Computed values

Q: What does rev-vdW-DF2 give for BBB adsorbed on Si-terminated PtSi(011) (axes b < a < c)?
A: The sum of net atomic Bader charges over the adsorbate is -1.23 e, the adsorption-induced work function shift Δφ for a surface area of 1.58 nm² per adsorbate is -0.05 eV and the maximum harmonic vibrational wavenumber of the adsorbate is 1396 cm^-1.

Q: What does rev-vdW-DF2 give for Ru(EtCp)2 adsorbed on Al-terminated RuAl(100) precovered with 1.2 (EtCp) per nm² (1.61 nm² cell) (remark: the search may have missed a lower arrangement of the layer)?
A: The sum of net atomic Bader charges over the adsorbate is -0.10 e, the Δφ on adsorption is -0.16 eV and the maximum harmonic vibrational wavenumber of the adsorbate is 3146 cm^-1.

Q: What does rev-vdW-DF2 give for NH₂* on N-precovered Ru(0001), 5.9 N nm⁻² (1.02 nm² cell)?
A: The sum of net atomic Bader charges over the adsorbate is -0.26 e, the Δφ on adsorption is -0.48 eV and the maximum harmonic vibrational wavenumber of the adsorbate is 3422 cm^-1.

Q: What does rev-vdW-DF2 give for CH₃CH₂C(O)CHCHCHCH on the (0001) surface of cobalt?
A: The sum of net atomic Bader charges over the adsorbate is -1.18 e, the adsorption-induced work function shift Δφ for a surface area of 0.85 nm² per adsorbate is -1.16 eV and the maximum harmonic vibrational wavenumber of the adsorbate is 3013 cm^-1.

Task: estimate the r²SCAN+rVV10 result for N2H4 adsorbed on amorphous Al2O3 with 7.2 OH per nm² (coverage 0.90 per nm², intact) (remark: one small patch, and a learned potential made the glass; the surface is metastable, as it has a lower form).
Answer: adsorbate charge state from Bader charge analysis (net charge, electron gain negative) 0.03 e and E_vac(after adsorption) − E_vac(before adsorption) -0.71 eV

Q: What does rev-vdW-DF2 give for atomic I adsorbed on Al/Ni-terminated NiAl(110) precovered with 10.7 O per nm² (0.94 nm² cell) (remark: the surface itself rearranges)?
A: The sum of net atomic Bader charges over the adsorbate is -0.34 e, the Δφ on adsorption is -0.11 eV and the maximum harmonic vibrational wavenumber of the adsorbate is 107 cm^-1.

Task: estimate the rev-vdW-DF2 result for HCO adsorbed on Ir(111) precovered with 3.9 CH per nm² (1.03 nm² cell).
Answer: sum of net atomic Bader charges over the adsorbate -0.27 e, Δφ on adsorption -0.18 eV and maximum harmonic vibrational wavenumber of the adsorbate 2879 cm^-1

Task: estimate the r²SCAN+rVV10 result for CO₂ on the Si(100)-(2×1):Cl surface, one Cl on every dimer atom (coverage 0.85 per nm², intact).
Answer: adsorbate charge state from Bader charge analysis (net charge, electron gain negative) -0.01 e and E_vac(after adsorption) − E_vac(before adsorption) 0.02 eV

Q: What does r²SCAN+rVV10 give for NH2 adsorbed on hydroxylated monoclinic HfO2(-111), with 2.3 terminal OH and 2.3 bridging OH per nm² (coverage 0.76 per nm², intact)?
A: The adsorbate charge state from Bader charge analysis (net charge, electron gain negative) is -0.01 e, the E_vac(after adsorption) − E_vac(before adsorption) is -0.30 eV and the absolute Hirshfeld spin moment of the adsorbate is 0.86 Bohr magnetons.

Q: What does rev-vdW-DF2 give for SiClI₂ on the Si-terminated IrSi(011) surface (axes b < a < c) (remark: some starts fell apart, so it may be short-lived)?
A: The sum of net atomic Bader charges over the adsorbate is 0.21 e, the adsorption-induced work function shift Δφ for a surface area of 1.57 nm² per adsorbate is -0.22 eV and the maximum harmonic vibrational wavenumber of the adsorbate is 522 cm^-1.

Task: estimate the rev-vdW-DF2 result for Mo(CH3NCH2)(N(CH3)2)3 adsorbed on Mo(110) precovered with 9.1 C per nm² (1.75 nm² cell) (remark: the surface itself rearranges; the layer has a lower arrangement that the search missed; may include a further rebuilding of the surface).
Answer: sum of net atomic Bader charges over the adsorbate 0.22 e, Δφ on adsorption -1.46 eV and maximum harmonic vibrational wavenumber of the adsorbate 3085 cm^-1

Task: estimate the rev-vdW-DF2 result for CH₃C(N)(O)N on the (111) surface of copper.
Answer: sum of net atomic Bader charges over the adsorbate -1.87 e, adsorption-induced work function shift Δφ for a surface area of 0.9 nm² per adsorbate 0.01 eV and maximum harmonic vibrational wavenumber of the adsorbate 3045 cm^-1